r2SCAN gives a •N≡Ga3 dangling bond with an added F, near the interface of Al2O3 on Al0.25Ga0.75N(0001) (1.2 Å deep in Al0.25Ga0.75N, interface 2, N-face (000-1) Al0.25Ga0.75N/Al2O3) (remark: one site in one model; the site was built around H, so may be tight; a lower structure may be missing; not checked against measurements) an energy gained by binding F, relative to interstitial F 5.1 Å into Al0.25Ga0.75N, for E_F at the Al0.25Ga0.75N valence-band edge of 3.07 eV.